Within r2SCAN+rVV10, KAg2Br3 (Pmmn) is found to have a hole mass (along a) of 0.54 m_e, a hole mass (along c) of 12 m_e and a hole mass (along b) of 23 m_e.
Cs2PaOI5 (I4mm) was studied in r2SCAN+rVV10, where its hole mass (in the ab plane) equals 1.4 m_e and its hole mass (along c) equals 0.82 m_e.
Rb2KTl3Br6 (C2/m) was studied in r2SCAN+rVV10, where its hole mass (at 25° from c) equals 3.3 m_e, its hole mass (along b) equals 4.3 m_e and its hole mass (at 12° from [101]) equals 6.9 m_e.
Na3PmTb2Se6 (C2/m) was studied in r2SCAN+rVV10, where its hole mass (along b) equals 0.70 m_e, its hole mass (along a) equals 0.71 m_e and its hole mass (normal to the ab plane) equals 1.7 m_e.
Within r2SCAN+rVV10, C18H12CoN2S2 (P21/c) is found to have a hole mass (along a) of 0.92 m_e.
K6Br3Cl2F (C2/m) was studied in r2SCAN+rVV10, where its hole mass (along a) equals 2.7 m_e, its hole mass (along b) equals 2.8 m_e and its hole mass (normal to the ab plane) equals 31 m_e.
C17H20F2N4O3S (P1) was studied in r2SCAN+rVV10, where its hole mass (at 14° from a) equals 4.2 m_e and its hole mass (at 14° from the normal to the ac plane) equals 16 m_e.
Within r²SCAN, KUO2(SO4)(OH)·H2O (P21/c) is found to have a hole mass (along b) of 9.2 m_e and a hole mass (at 4° from c) of 15 m_e.